Calculated properties

MgO (magnesia), Ni at the Mg position (Ni$_{\mathrm{Mg}}$), charge -1, spin 1/2, about D2h symmetry, nucleus: Mg with 6 O at 1.99 to 2.12 Å, 4.23 Å from the atom with the most spin, mean of 2 alike by DD-PBE0 on HSE06 geometries -> ²⁵Mg quadrupolar coupling constant C$_Q$ -5.86 MHz, spin density integrated over the atom's Voronoi cell 0.001 electrons
initially bare Si(100), with buckled dimers (p(2×2)), after adsorbing 6.8 I per nm², 1.18 nm² cell by r2SCAN+rVV10 -> mean Bader charge before modification of surface Si bonded to 1 I of the added atoms -0.01 e, average Bader charge on surface Si atoms with 1 added I, after surface modification 0.46 e, pre-modification average Si–Si back-bond distance (bonds that remain unbroken) at surface Si sites that bind 1 added I 2.352 angstrom, d$_{bb}$(Si–Si), mean over intact back bonds, after modification, surface Si bonded to 1 added I 2.372 angstrom
AlN (aluminum nitride), Mg-Mg pair (Mg$_{\mathrm{Al}}$–Mg$_{\mathrm{Al}}$), charge +1, spin 3/2, about C1 symmetry by r2SCAN on HSE06 geometries -> combined contribution of all aluminum atoms to the net spin magnetisation -0.01 electrons, combined contribution of all magnesium atoms to the net spin magnetisation 0.08 electrons, combined contribution of all nitrogen atoms to the net spin magnetisation 2.93 electrons
an extra Mo atom in amorphous Al2SiO5, charge 0, mean over cells by DD-PBE0 on r2SCAN geometries (remark: not checked against measurements; a learned potential made the glass; an electronic state is unsure; may be too low, as a lower state was found; a lower path may be missing) -> barrier for 10 Å migration out of its deepest site 2.08 eV
protolytic elimination of HN(CH$_3$)$_2$ from SiH$_3$N(CH$_3$)$_2$ + CH$_3$CH(CH$_3$)OH to form SiH$_3$OCH(CH$_3$)$_2$ in the gas phase by ωB97X-D3(BJ) -> r(Si–O) for the bond formed in the first product 1.64 angstrom, MBO(Si–O) for the new bond in the first product 1.13, net atomic charge of Si in the first product by Hirshfeld partitioning 0.37 e, interatomic distance R(H-N) of the newly created bond in the second product 1.01 angstrom, Mayer bond order between the newly bonded H and N atoms in the second product 0.98
Rh(Me-amd)(CO)2 adsorbed on Rh(111) precovered with 11.4 Al per nm², 1.57 nm² cell, Me-amd: N,N'-dimethylacetamidinate by rev-vdW-DF2 (remark: the surface itself rearranges; the layer rearranges into a higher form than its reference, and a lower one may exist; an adsorbed state may be short-lived; it may split as it lands; the layer has a lower arrangement that the search missed; the search may have missed a lower arrangement of the layer) -> d$_{max}$(Rh-C) within the adsorbate 1.90 angstrom, C-O bond length of the adsorbed species 1.16 angstrom
reaction Ru(acac)3* → Ru(CH3C(O)CC(CH3)O)(acac)2* + H* on Al-terminated RuAl(100) precovered with 2.5 CH3 per nm², 1.61 nm² cell, acac: acetylacetonate by r2SCAN+rVV10//rev-vdW-DF2 (remark: the same calculation in rev-vdW-DF2 missed its lab check on clean surfaces' barriers) -> transition-state energy relative to the adsorbed reactant 2.21 eV, ΔΔE_TS (covered − clean, each vs. gas phase) -0.30 eV
gaseous TeO2(OH)2, name: dihydroxodioxotellurium by binary-encounter-Bethe (BEB) theory on G0W0 levels//ωB97X-D3(BJ) (remark: not checked against measurements) -> σ$_{ion}$ (total, electron impact, 12 eV) 0.00410 Å², σ$_{ion}$ (total, electron impact, 15 eV) 0.770 Å², σ$_{ion}$ (total, electron impact, 20 eV) 2.79 Å², σ$_{ion}$ (total, electron impact, 30 eV) 6.07 Å², σ$_{ion}$ (total, electron impact, 50 eV) 9.32 Å², σ$_{ion}$ (total, electron impact, 70 eV) 10.4 Å²
polar orthorhombic hafnium dioxide [#29], C-N pair (C$_{\mathrm{O}}$–N$_{\mathrm{O}}$), charge 0, at a 4-fold site of O, C1 symmetry, atom: the defect's N, with 1 C and 4 Hf as neighbours by r2SCAN -> single-atom spring constant k$_{max}$ along the stiffest direction with all other atoms clamped 25.4 eV/Å², second-largest eigenvalue of the single-atom Hessian (all other atoms frozen) 22.0 eV/Å², self-force constant along the softest principal axis with the rest of the lattice frozen 7.11 eV/Å²
a-InGaZnO$_4$ (6.9 OH/nm²), B atom (in BClHO; bonded to O and Cl, and to O of the surface) of the adsorbed product of the step O-BCl2* + H2O → O-BCl(OH)* + HCl (earlier: BCl3 binds at O-H and loses Cl as HCl), coverage 0.86 per nm² by HSE06 ΔSCF on r2SCAN+rVV10 geometries (remark: not checked against measurements; one small patch, and a learned potential made the glass; the surface is metastable, as it has a lower form; the product may have lower forms) -> B 1s CLS relative to B coordinated to 3 Cl in an isolated BCl$_3$ molecule -3.20 eV
an O vacancy with added H near the interface of amorphous HfO2 on amorphous SiO2, 5.5 Å into the amorphous SiO2 from interface 1 by HISS (remark: one site in one model; a metastable level in HSE06; the same calculation in HSE06 missed its lab check) -> (+1/0) charge transition level above the VBM of amorphous HfO$_2$ 5.04 eV
GaAlSb2 [P-4m2], Ti on Ga's site, an ordered alloy by r2SCAN+rVV10 with HSE06 band edges (remark: this method missed its lab check) -> highest stable charge state 1 e, lowest stable charge state -1 e
Aurivillius-phase SBT [#36], Na at the Sr position (Na$_{\mathrm{Sr}}$) by r2SCAN with HSE06 band edges + a polaron self-interaction correction (remark: a charge may not be stable; such peaks were too low in GaN; this method missed its lab check on levels) -> vertical emission energy for radiative electron capture by the 0 state 1.75 eV
amorphous In-Ga-Zn oxide (In:Ga:Zn = 1:1:2), O atom (bonded to 2 In and 2 Zn; 2.73 Å from the defect) at interstitial H (charge -1; as H on metal; nearest metals Zn at 1.7 Å, Zn at 1.8 Å, Zn at 2.8 Å, Zn at 3.0 Å and In at 3.0 Å) by r2SCAN (remark: such values missed their lab check; a learned potential made the glass; usually not the lowest form at this charge) -> ¹⁷O quadrupole coupling constant (C_Q) -2.37 MHz, quadrupolar asymmetry parameter η$_Q$ 0.87
a shorted capacitor of polar (Pca21) Hf0.5Zr0.5O2 (111) between Ir(111) electrodes, 6 cation planes thick, ordered alloy, fcc Ir strained to fit the film, abrupt single-domain model, polarization counted from cubic fluorite, with 1 O added for each outermost cation at its top interface, polarized toward the top interface, planes counted from the interface that the polarization points away from by r2SCAN+rVV10 (remark: not checked against measurements) -> average cation Bader charge in cation layer 1 2.61 e, average cation Bader charge in cation layer 2 2.67 e, average cation Bader charge in cation layer 3 2.67 e, average cation Bader charge in cation layer 4 2.67 e, average cation Bader charge in cation layer 5 2.67 e, average cation Bader charge in cation layer 6 2.63 e
α-quartz silicon dioxide [#154], Ga-Sn pair (Ga$_{\mathrm{Si}}$–Sn$_{\mathrm{Si}}$), charge 0, spin 1/2, about C1 symmetry, nucleus: O with 1 Si at 1.60 Å and 1 Ga at 1.78 Å, 2.68 Å from the atom with the most spin by r2SCAN on HSE06 geometries (remark: in a test radical the isotropic part was over 25% off the all-electron value) -> ¹⁷O isotropic hyperfine coupling constant -17.5 MHz, uniaxial hyperfine constant b of the oxygen-17 nucleus (A∥ = a + 2b) -20.0 MHz